Calculated properties

Formula  Symmetry  Functional  Result
B$_{2}$CaO$_{6}$Ti  No. 148  DFT-HSE06  calculated direct band gap 4.91 eV
AgLiO  No. 67  DFT-r2SCAN  net magnetic moment μ 0.0 μB per atom